Relaxed structures from a DFT study of the aqueous cleavage of the Si-Si bond of SiH2-SiH2 in the ring SiH2(SiH2)5 (a cluster model of amorphous silicon) by OH⁻; 3 further explicit waters

They can include metastable forms and fragments. Learned potentials proposed many of the starting structures.

The reactants' complex (19 H, 4 O and 6 Si atoms, charge -1, singlet), relaxed in B3LYP-D4 in a continuum of water:
29
pbc="F F F"
Si -1.993 1.07 -1.154
Si -0.247 2.629 -1.334
Si 1.635 1.938 -0.113
Si 1.051 1.601 2.136
Si -0.672 0.019 2.345
Si -2.539 0.709 1.101
O 2.764 -1.848 1
O 1.073 -1.354 -2.784
O -1.613 -2.965 -0.368
O 0.988 -2.848 -0.633
H -1.573 -0.216 -1.776
H -3.19 1.556 -1.898
H -0.718 3.928 -0.776
H 0.107 2.849 -2.764
H 2.171 0.676 -0.688
H 2.704 2.972 -0.209
H 0.563 2.897 2.687
H 2.242 1.19 2.929
H -1.054 -0.12 3.779
H -0.204 -1.305 1.865
H -3.645 -0.283 1.213
H -3.027 1.998 1.667
H -0.603 -2.919 -0.472
H 0.225 -0.888 -2.796
H 1.035 -1.935 -1.95
H 3.11 -1.067 0.546
H -1.954 -2.322 -1.006
H 1.289 -3.727 -0.904
H 2.075 -2.236 0.359

The products' complex (19 H, 4 O and 6 Si atoms, charge -1, singlet), relaxed in B3LYP-D4 in a continuum of water:
29
pbc="F F F"
Si -2.426 0.401 -1.328
Si -0.89 1.93 -2.234
Si 1.306 1.484 -1.53
Si 1.845 -0.757 -1.965
Si -0.908 1.083 2.192
Si -2.89 0.892 0.92
O 0.059 -0.181 1.98
O 2.12 -3.141 1.307
O -0.629 -2.513 1.077
O 2.632 -0.463 1.996
H -1.845 -0.966 -1.447
H -3.67 0.42 -2.151
H -0.909 1.843 -3.723
H -1.28 3.319 -1.863
H 1.463 1.776 -0.083
H 2.254 2.36 -2.276
H 3.211 -1.09 -1.481
H 1.799 -0.998 -3.433
H -0.288 2.389 1.793
H -1.326 1.286 3.621
H -3.792 -0.174 1.45
H -3.674 2.164 0.942
H 0.873 -1.668 -1.314
H 1.15 -3.035 1.183
H 2.416 -2.227 1.517
H -0.837 -2.393 0.138
H -0.412 -1.581 1.414
H 1.635 -0.273 1.984
H 3.011 0.11 1.314

An intermediate (19 H, 4 O and 6 Si atoms, charge -1, singlet), relaxed in B3LYP-D4 in a continuum of water:
29
pbc="F F F"
Si 2.339 0.004 1.389
Si 3.301 1.904 0.402
Si 1.881 2.654 -1.309
Si -0.31 2.803 -0.456
Si -1.294 0.552 0.243
Si 0.148 0.491 2.099
O -1.43 -4 -1.992
O -3.462 -2.111 -1.502
O -0.168 -3.106 0.364
O -2.009 -1.13 0.55
H 2.302 -1.104 0.389
H 3.178 -0.477 2.526
H 4.688 1.613 -0.067
H 3.413 2.95 1.46
H 2.469 3.891 -1.913
H 1.942 1.616 -2.384
H -1.083 3.438 -1.587
H -0.217 3.931 0.541
H -0.835 0.045 -1.085
H -2.624 1.224 0.374
H 0.204 1.81 2.795
H -0.227 -0.514 3.143
H -2.185 -3.373 -1.931
H -3.519 -1.404 -2.162
H 0.68 -2.664 0.205
H -0.825 -2.366 0.472
H -0.89 -3.765 -1.205
H -2.505 -1.2 1.381
H -2.961 -1.71 -0.739
